Calculated properties

Calculations on interstitial C paired with a Cu vacancy defect (C(i)–v(Cu)) in copper dialuminide (I4/mcm) with PBEsol (remark: not checked against measurements) yield a formation energy relative to that of C's most stable site (extreme Cu-rich limit, where a native defect costs no energy) of 0.97 eV, a formation energy relative to that of C's most stable site (extreme Al-rich limit, where a native defect costs no energy) of 0.08 eV and a formation energy relative to that of C's most stable site (chemical potentials midway between their two extremes) of 0.52 eV.
Calculations on a C atom (bonded to 3 H and O) of intact adsorbed Hf(MeCp)2Me(OMe) on (2×2)-O/Ru(0001) (0.25 ML, hcp hollow) (surface coverage 0.57 nm⁻²) with r2SCAN+rVV10 (remark: at best metastable, as a reacted form is lower) yield a shortest bond length C-H of 1.09 Å, a longest bond length C-H of 1.10 Å, a bond length C-O of 1.41 Å and a height above the adsorbate-free surface's top heavy atom of 1.9 Å.
Calculations on the HF2⁻/NH4⁺ etching of the Ge-H bond of the Ge(GeH3)3-H cluster (model for Ge) in water (direct mechanism with no adduct intermediate, 3 additional explicit waters, preformed etchant complex at 1 mol/L) with r2SCAN-D4/SMD//B3LYP-D4 (remark: this method missed its lab check; ωB97M-V's barriers for Ge and SiGe are far above those from measured etch rates) yield a Gibbs energy barrier at 25 °C (largest rise from the reactants or any minimum reached first) of 121.2 kJ/mol and a log10 of the Eyring rate per bond in s⁻¹ (25 °C, 1 mol/L of preassociated etchant) of -8.4.
Calculations on Cl adsorbed as a single atom on NiSi(111) with Ni/Si termination and 7.8 Ni per nm² preadsorbed (A = 1.16 nm²) with r2SCAN+rVV10//rev-vdW-DF2 (remark: the same calculation in rev-vdW-DF2 missed its lab check on clean surfaces) yield an adsorption energy (negative if bound) of -4.13 eV and a change in adsorption energy from the clean surface (positive if weaker) of -0.15 eV.